Computed values

We ran PET-OMAD-S (machine-learned potential) on Sc8Ru6CoRh [Cmmm] and found that its V/N is 16 A^3/atom.